Computed values

According to harmonic transition-state theory on r2SCAN+rVV10//rev-vdW-DF2, the Langmuir–Hinshelwood step CoCl₂* + Si(CH₃)₃* → CoCl* + SiCl(CH₃)₃* on Co(0001) (remark: the same calculation in rev-vdW-DF2 missed its lab check on barriers; the saddle is only one stage's, and another may be higher; DFT didn't follow the whole path) has a log10 of the forward rate constant in s⁻¹ at 200 °C, per site at unit coverages of -6.5, a log10 of the forward rate constant in s⁻¹ at 300 °C, per site at unit coverages of -3.2, a log10 of the forward rate constant in s⁻¹ at 400 °C, per site at unit coverages of -0.9 and a base-10 logarithm of the per-site reverse rate constant in s⁻¹ at 300 °C and unit coverages of 3.8. At the binary-encounter-Bethe (BEB) theory on Hartree-Fock orbitals with an ωB97M-V threshold level, gaseous ZrHCl2 (name: dichlorohydridozirconium) (remark: not checked against measurements; Hartree-Fock's electronic state may differ from DFT's) shows a total cross section for ionization by electron impact at 70 eV of 11.0 Å², a total cross section for ionization by electron impact at 100 eV of 10.5 Å², a total cross section for ionization by electron impact at 200 eV of 8.11 Å², a total cross section for ionization by electron impact at 500 eV of 4.66 Å² and a total cross section for ionization by electron impact at 1000 eV of 2.80 Å². At the HSE06-D3(BJ)//r2SCAN+rVV10 level, the reaction N-H* + Hf(NMe2)4 → N-Hf(NMe2)3* + HNMe2 (Hf(NMe2)4 = tetrakis(dimethylamido)hafnium) at a full inhibitor layer of bis(dimethylamino)dimethylsilane (bound by SiMe2(NMe2)2 + H* → SiC4H12N* + C2H7N; 2.0 per nm²) on β-Si3N4(0001) with 6.0 OH and 6.0 NH per nm² (1.50 nm² cell) (remark: not checked against measurements; a surface atom is drawn up, over an unknown barrier; from a constrained structure, not a true saddle; other bonds change too; the slab has a lower form) shows a ΔE‡ relative to the separated reactants of 4.73 eV, a transition-state energy relative to the adsorbed state of 5.39 eV and an increase in TS energy caused by the inhibitor, relative to the uninhibited surface, each at its best site of 5.06 eV. At the r2SCAN-D4/SMD//B3LYP-D4 with 12 explicit outer waters level, the aqueous equilibrium [CoCl2(H2O)4]⁺ ⇌ [CoCl2(OH)(H2O)3] + H⁺ (remark: the same calculation in ωB97M-V/SMD missed its lab check; the method's mean absolute error on like measurements is 2.6 log units; a species often fell apart among outer waters) shows an ionisation constant pKa at 25 °C of 4.5.